compound, space group, functional, result
VFe4, P42/m, r2SCAN meta-GGA, average Bader charge of V 0.85 e; average Bader charge of Fe -0.21 e
tetragonal NbRh5Ga4 intermetallic, P4/mmm, r2SCAN meta-GGA, average Bader charge of Nb 1.12 e; average Bader charge of Rh -0.76 e; average Bader charge of Ga 0.67 e
monoclinic barium telluride (BaTe6), P2_1/m, r²SCAN+rVV10, average Bader charge of Ba 1.41 e; average Bader charge of Te -0.23 e
orthorhombic Gd3BS6, Cmc2_1, r2SCAN meta-GGA, average Bader charge of Gd 1.94 e; average Bader charge of B 1.58 e; average Bader charge of S -1.23 e
Mg3Sb2, R-3c, r²SCAN+rVV10, average Bader charge of Mg 1.56 e; average Bader charge of Sb -2.34 e
monoclinic barium gold nitride (BaAuN), C2/m, r²SCAN+rVV10, average Bader charge of Ba 1.39 e; average Bader charge of Au -0.70 e; average Bader charge of N -0.69 e
SnVF4, C2/c, r²SCAN+U, average Bader charge of Sn 1.66 e; average Bader charge of V 1.62 e; average Bader charge of F -0.82 e
AuBi2Te, R-3m, r²SCAN+rVV10, average Bader charge of Au -0.73 e; average Bader charge of Bi 0.59 e; average Bader charge of Te -0.44 e